Pd in place of one Ti atom 4.5 Å below the Si-terminated C49-TiSi2(021) surface, axes a < c < b / rev-vdW-DF2 (remark: this method missed its lab check on pure metals; the real surface would probably be partly covered by its own adatoms) / substitution energy (Pd taken from solid Pd, Ti returned to solid Ti): 2.42 eV
Hf substituting for one Si atom at a depth of 2.3 Å in Mo/Si-terminated tetragonal MoSi2(110) / RPBE on rescaled rev-vdW-DF2 geometries (remark: the same calculation in rev-vdW-DF2 missed its lab check on pure metals) / substitution energy (Hf taken from solid Hf, Si returned to solid Si): 1.44 eV / segregation energy (from the like site 4.5 Å deep, negative if this site is favored): -0.18 eV
Sn substituting for one Ti atom in the first layer of the Ti(0001) surface / RPBE on rescaled rev-vdW-DF2 geometries (remark: the same calculation in rev-vdW-DF2 missed its lab check on pure metals; magnetic, but relaxed without spin) / substitution energy (Sn taken from solid α-Sn, Ti returned to solid Ti): -2.17 eV
one hydrogen atom incorporated on the cobalt sublattice of CoSi2 at 3.8 Å below the Co/Si-terminated (110) face, H at the vacancy edge, cost of creating the vacancy included / BEEF-vdW on rescaled rev-vdW-DF2 geometries (remark: the same calculation in rev-vdW-DF2 missed its lab check on pure metals) / substitution energy (H taken from gaseous ½ H2, Co returned to ferromagnetic solid Co): 2.51 eV
ScSi(010) slab with one Hf atom substituted at the Si site 0.4 Å below its Sc-terminated surface, axes c < a < b / RPBE on rescaled rev-vdW-DF2 geometries (remark: the same calculation in rev-vdW-DF2 missed its lab check on pure metals; run without spin, though it may be magnetic) / substitution energy (Hf taken from solid Hf, Si returned to solid Si): 3.15 eV
Ir substituting for one Si atom at a depth of 1.9 Å in Si-terminated NbSi2(10-12) / r2SCAN+rVV10 on rescaled rev-vdW-DF2 geometries (remark: the same calculation in rev-vdW-DF2 missed its lab check on pure metals) / substitution energy (Ir taken from solid Ir, Si returned to solid Si): 0.94 eV / segregation energy (from the like site 4.1 Å deep, negative if this site is favored): -0.59 eV
Ir in place of one Co atom 2.1 Å below the Al/Co-terminated CoAl(110) surface / RPBE on rescaled rev-vdW-DF2 geometries (remark: the same calculation in rev-vdW-DF2 missed its lab check on pure metals) / substitution energy (Ir taken from solid Ir, Co returned to ferromagnetic solid Co): -0.67 eV / segregation energy (from the like site 4.1 Å deep, negative if this site is favored): 0.00 eV
Rh substituting for one Ti atom at a depth of 0.4 Å in Si/Ti-terminated TiSi(210), lattice parameters b < c < a / rev-vdW-DF2 (remark: this method missed its lab check on pure metals) / substitution energy (Rh taken from solid Rh, Ti returned to solid Ti): -0.06 eV / segregation energy (from the like site 5.1 Å deep, negative if this site is favored): -1.28 eV
Nb substituting for one Ru atom at a depth of 4.2 Å in Al/Ru-terminated RuAl(110) / RPBE on rescaled rev-vdW-DF2 geometries (remark: the same calculation in rev-vdW-DF2 missed its lab check on pure metals) / substitution energy (Nb taken from solid Nb, Ru returned to solid Ru): 0.50 eV
ZrSi2(021) slab with one Mg atom substituted at the Zr site 1.1 Å below its Si-terminated surface, axes c < a < b / RPBE on rescaled rev-vdW-DF2 geometries (remark: the same calculation in rev-vdW-DF2 missed its lab check on pure metals) / substitution energy (Mg taken from solid Mg, Zr returned to solid Zr): 2.16 eV / segregation energy (from the like site 4.6 Å deep, negative if this site is favored): -0.82 eV
In on Ta's site in amorphous Ni50Ta50, mean over sites / RPBE on r2SCAN geometries (remark: not checked against measurements; a learned potential made the glass; only 2 sites gave a value) / substitution energy (against bulk In and bulk Ta): 0.59 eV
Y on W's site in amorphous W39Si23N38, mean over sites / RPBE on r2SCAN geometries (remark: not checked against measurements; a learned potential made the glass) / substitution energy (against bulk Y and bulk W): -1.29 eV
In on one N site 0.8 Å below the N-terminated ε-TaN(10-11) surface, optimized geometry has In off its nominal site / BEEF-vdW on rescaled rev-vdW-DF2 geometries (remark: the same calculation in rev-vdW-DF2 missed its lab check on pure metals) / substitution energy (In taken from gaseous InH3 minus 3/2 H2, N returned to gaseous NH3 minus 3/2 H2): -0.63 eV
one Nb atom filling a monovacancy 2.3 Å beneath the Pd(111) surface / RPBE on rescaled rev-vdW-DF2 geometries (remark: the same calculation in rev-vdW-DF2 missed its lab check on pure metals) / substitution energy (Nb taken from solid Nb, Pd returned to solid Pd): -3.01 eV / segregation energy (from the like site 4.5 Å deep, negative if this site is favored): -0.26 eV
Sc substituting for one Si atom at a depth of 4.4 Å in Co/Si-terminated CoSi(100) / BEEF-vdW on rescaled rev-vdW-DF2 geometries (remark: the same calculation in rev-vdW-DF2 missed its lab check on pure metals; the clean slab may be magnetic) / substitution energy (Sc taken from solid Sc, Si returned to solid Si): 0.84 eV
one Sc atom filling a monovacancy 4.6 Å beneath the W(100) surface / RPBE on rescaled rev-vdW-DF2 geometries (remark: the same calculation in rev-vdW-DF2 missed its lab check on pure metals) / substitution energy (Sc taken from solid Sc, W returned to solid W): 0.78 eV
Ir in place of one Ru atom 0.8 Å below the stepped Ru(10-15) surface / BEEF-vdW on rescaled rev-vdW-DF2 geometries (remark: the same calculation in rev-vdW-DF2 missed its lab check on pure metals) / substitution energy (Ir taken from solid Ir, Ru returned to solid Ru): -0.28 eV / segregation energy (from the like site 3.9 Å deep, negative if this site is favored): -0.10 eV
H_Si in IrSi(011) (Si-terminated, top-plane site), b < a < c, H sits off-centre in its vacancy, formation of the vacancy included / rev-vdW-DF2 (remark: this method missed its lab check on pure metals) / substitution energy (H taken from gaseous ½ H2, Si returned to solid Si): 1.71 eV